Simulation summary

- CrCo<sub>7</sub> (#225), point defect Mn<sub>Cr</sub>, substituted fraction x = 1/4: r²SCAN density of states within about 0.4 eV of the Fermi level 0.828 states/eV per atom, spin polarisation near the Fermi level -19.96 %, net spin moment of the cell 57.92 μB, largest spin moment on one atom 3.439 μB
- TiMn<sub>2</sub>Sb (#225), (110)-oriented surface, 6.4 Å thick film: GGA-PBEsol (remark: doubtful) surface energy 1.95 J/m²
- TaNb<sub>2</sub>Si<sub>6</sub> (#21), (001)-oriented surface, 19.7 Å thick film: GGA-PBEsol density of states within about 0.2 eV of the Fermi level 0.536 states/eV per atom
- Sc<sub>2</sub>Pd<sub>2</sub>Ag (#127): PET-OMAD-S (machine-learned potential) bulk modulus 106 GPa